At the r²SCAN+rVV10 on rescaled rev-vdW-DF2 geometries level, inward diffusion of nitrogen at the Si-terminated (021) surface of C49 TiSi2 (axes a < c < b, 1.2 N atoms/nm², from its most stable site on the surface to that up to 2.37 Å deep) (remark: not checked against measurements; the real surface would probably be partly covered by its own adatoms) shows an overall activation energy (no ZPE) of 2.61 eV. At the DD-PBE0 on HSE06 geometries level, Cd on Ga's site next to Cd on Ga's site in zinc-blende GaP in F-43m (charge -1, spin 1/2, about C2v symmetry, nucleus: P with 4 Ga at 2.35 to 2.36 Å, 3.74 Å from the atom with the most spin, mean of 4 alike) (remark: the isotropic part lacks core polarization) shows an isotropic ³¹P hyperfine coupling constant of 6.21 MHz and a ³¹P anisotropic hyperfine coupling constant b (A∥ = a + 2b) of 7.93 MHz. At the DFT-PBEsol level, Sc at the Σ17 (530)[001] symmetric tilt boundary in bcc Mo (one impurity atom per 0.87 nm²) (remark: the same calculation in r2SCAN missed its lab check) shows an impurity segregation energy from substitutional solution in bulk molybdenum, energetically most favourable site (negative if bound) of -0.39 eV. According to HSE06 ΔSCF on r²SCAN geometries, an In atom (with a share of the trapped electrons; neighbours O at 2.14, 2.18, 2.21 and 2.33 Å; nearest metal In at 2.94 Å; 1.91 Å from the defect) at an O vacancy (charge 0; the missing O was bonded to 2 In and 1 Zn; nearest metals In at 1.5 Å, In at 1.9 Å, Zn at 2.1 Å, Zn at 3.6 Å and In at 3.6 Å) in indium zinc oxide (amorphous, 2 In per 1 Zn) (remark: not checked against measurements; a learned potential made the glass; includes a lasting rearrangement of the glass) has an In 3d BE shift vs. mean In BE of the defect-free film of -0.51 eV. According to DFT-PBEsol, O diffusion in Ir (bulk) (remark: the same calculation in r2SCAN missed its lab check) has an activation energy for diffusion (including any defect formation energy) of 2.65 eV. At the RPBE//r²SCAN+rVV10 level, the reaction La(HCOO)* + 2 Cl* → La vacancy + LaCl2(HCOO)(g) at a top La atom (originally bonded to 8 Cl) on LaCl3(10-10) surface (A = 1.96 nm² per surface cell) (remark: not checked against measurements) shows an etch product desorption energy of 2.25 eV. At the r²SCAN+rVV10 level, Co_2/TiO2(110) (rutile, clean surface) (most stable structure located, not reacted with the substrate) (remark: this method missed its lab check; an atom lies within the surface; the lowest form lies wholly beneath the top layer; depends on the slab's thickness; the reference is hcp Co, though this method puts fcc lower) shows an E_form per atom (vs. bulk metal) of 1.64 eV. According to harmonic transition-state theory on rev-vdW-DF2, *TiI4 + *SiI3 → *TiI3 + *SiI4 on the mixed Si/Ti-terminated Ti5Si3(0001) surface (remark: this method missed its lab check on barriers; the program warned about an electronic state; the barrier may be far too high, as the path may not begin at the reactant's lowest pose) has a log10 of the forward rate constant in site⁻¹ s⁻¹ at 200 °C and unit coverages of -22.8, a log10 of the forward rate constant in site⁻¹ s⁻¹ at 300 °C and unit coverages of -16.6, a log10 of the forward rate constant in site⁻¹ s⁻¹ at 400 °C and unit coverages of -12.2 and a log10 of the reverse rate coefficient in s⁻¹ per surface site at 300 °C, for unit coverages of the reacting species of -5.5.